| compound | case | functional | remark | initial-state Si 2p BE with the defect minus that without it, for one atom 4.1 Å from the defect center [eV] | initial-state ΔBE(Si 2p) due to the defect (single atom, lower ΔBE of 2 site types 4.3 Å from defect center) [eV] | defect-induced chemical shift of the silicon 2p binding energy (initial state, one atom, higher-valued of 2 environments at 4.3 Å from the defect centre) [eV] | initial-state O 1s BE with the defect minus that without it, for one atom 4.6 Å from the defect center [eV] | initial-state O 1s BE with the defect minus that without it, for one atom 5.0 Å from the defect center [eV] |
|---|---|---|---|---|---|---|---|---|
| SiO2/Si(001) (model 2) | O vacancy with added H (charge +1; 1.3 Å into the Si from the interface; nearest its centre are Si at 0.9 Å, H at 1.1 Å and O at 1.9 Å) in a stack | PBEsol on HSE06 geometries | atoms' shifts narrowly missed their lab check; one small model of the interface | 0.37 | 0.45 | 0.55 | 0.32 | 0.37 |